Computed values

zinc selenide (space group P63/mmc)
functional: PBE
formation energy: -0.39 eV atom⁻¹
experiment: ZnSe (α, F-43m): formation enthalpy -170.5 kJ/mol (298.15 K, third-law evaluation, transpiration vapour pressure)

beta-Sn (space group I41/amd)
functional: PBEsol
resistivity ρ at 300 K: 9.8 μΩ cm
experiment: resistivity 11.5 μΩ cm (body-centred tetragonal, 298 K)

InAlN2 (space group R3m), -3% biaxial strain in the (0001) plane
functional: PBEsol on HSE06 bands+SOC
μn (directional avg., T = 300 K): 914.9 cm²/Vs
electron mobility at 300 K averaged over directions in the strained plane: 757.1 cm²/Vs
μn (300 K, normal to strain plane): 1230 cm²/Vs
directionally averaged hole mobility at 300 K: 36.90 cm²/Vs
mean mobility of holes parallel to the strained plane at 300 K: 50.65 cm²/Vs
out-of-plane hole mobility at 300 K (normal to the strain plane): 9.387 cm²/Vs

AuAgCd2 (space group Fm-3m)
functional: PET-OMAD-S (machine-learned potential)
Voigt–Reuss–Hill shear modulus: 17.78 GPa
polycrystalline Young's modulus (Hill): 50.36 GPa
elastic stiffness coefficient c11: 102.3 GPa
elastic stiffness coefficient c12: 98.83 GPa
elastic stiffness coefficient c44: 51.25 GPa
isotropic Poisson ratio (VRH): 0.416

ZrNbN (space group P3m1)
functional: r²SCAN
softest optical mode frequency at q = 0 (negative if unstable): 136.1 1/cm
phonon-limited basal-plane resistivity at 300 K: 35.85 μΩ cm
300 K lattice-scattering resistivity along c: 22.80 μΩ cm
EPC constant λ: 0.262
electronic mean free path ℓ at 300 K: 9.601 nm

Ag3Sb (space group Pmm2)
functional: LDA
remark: without LO-TO splitting
ω_max(Γ): 171 1/cm

ordered AlSb0.5P0.5 (space group R-3m)
functional: PBEsol
average volume per atom: 19.3 A^3/atom

WTiC2 (space group P-6m2)
functional: SevenNet-0 (machine-learned potential)
formation energy: -0.35 eV atom⁻¹

L10 NiCu
functional: PBEsol
Fermi velocity averaged over the Fermi surface: 2.961 10⁵ m/s
Voigt–Reuss–Hill shear modulus: 74.27 GPa
polycrystalline Young's modulus (Hill): 198.8 GPa
elastic stiffness coefficient c11: 333.9 GPa
elastic stiffness coefficient c12: 107.3 GPa
elastic stiffness coefficient c13: 175.1 GPa
experiment: Cu0.5Ni0.5 (alloy, Fm-3m): Young's modulus 200 GPa (film, homogeneous annealed foil, (111) texture, in-plane, microtensile test)

NaMgAs (space group P4/nmm), -1% biaxial strain in the (001) plane
functional: PBEsol
electron effective mass m*: 0.11 m_e

TaRu2Al (space group P4/mmm)
functional: r²SCAN
formation energy: -0.75 eV atom⁻¹

AlCu2 (space group Immm), on the lattice of NiCu2
functional: PBEsol
D(E) averaged from about 0.2 eV below to about 0.2 eV above EF: 0.233 states/eV per atom
Fermi velocity averaged over the Fermi surface: 11.49 10⁵ m/s